{"compound": "LiVSe₂", "space_group": "R3m", "system": "(112̄0) surface plane, film thickness 13.4 Å", "method": "LDA", "valence band maximum below the vacuum level [eV]": 4.8}
{"compound": "Pt₈Sn", "space_group": "I4/mmm", "system": "(001) surface plane, film thickness 7.9 Å", "method": "mBEEF", "WF [eV]": 5.6}
{"compound": "orthorhombic MgSiN2", "space_group": "Pna21", "system": "Re substituting for Mg, 25% Re", "method": "GGA-PBEsol", "remark": "doubtful: the moment doesn't fit the electron count, so bands are partly filled on this k-mesh", "total magnetic moment per cell [μ_B]": 1.556, "maximum atom-resolved spin moment [μ_B]": 0.721}
{"compound": "In₃AlP₄", "space_group": "R3̄m", "system": "(112̄0) surface plane, film thickness 3.8 Å", "method": "MS-PBEl", "remark": "doubtful: it includes the strain energy of another functional's geometry", "specific surface energy [J/m2]": 0.4}
{"compound": "Rb₂Mo₃As₃", "space_group": "P6̄m2", "method": "r2SCAN+rVV10", "electronic DOS in a window of about ±0.4 eV centered on the Fermi energy [states/eV per atom]": 0.501}
{"compound": "Pt₃Sn", "space_group": "P6₃/mmc", "system": "(101̄0) surface plane, film thickness 9.8 Å", "method": "LDA", "electronic DOS in a window of about ±0.2 eV centered on the Fermi energy [states/eV per atom]": 0.879}
{"compound": "LaPdSn", "space_group": "Pnma", "system": "(001) surface, 15.8 Å film", "method": "r2SCAN+SOC", "remark": "doubtful: it includes the strain energy of another functional's geometry", "specific surface energy [J/m2]": 1.2}
{"compound": "cesium borohydride", "space_group": "F4̄3m", "system": "(001) surface plane, film thickness 10.8 Å", "method": "r²SCAN", "calculated smallest direct gap [eV]": 6.014}
{"compound": "RuRh₂Pt₆", "space_group": "C2/m", "system": "(010) surface plane, film thickness 5.8 Å", "method": "optPBE-vdW", "electronic DOS in a window of about ±0.2 eV centered on the Fermi energy [states/eV per atom]": 1.797}
{"compound": "K₂Sn₂S₅", "space_group": "C2/c", "system": "As-for-S substitution (site 1 of 3), 1 in every 20 substituted", "method": "r2SCAN+rVV10", "total magnetic moment per cell [μ_B]": 1, "maximum atom-resolved spin moment [μ_B]": 0.501}
{"compound": "VCuGa₂", "space_group": "P4/mmm", "method": "GGA-PBEsol", "electronic DOS in a window of about ±0.4 eV centered on the Fermi energy [states/eV per atom]": 0.436}
{"compound": "Ta₂NbNi₃Al₆", "space_group": "Cm", "method": "optPBE-vdW", "electronic DOS in a window of about ±0.4 eV centered on the Fermi energy [states/eV per atom]": 0.677}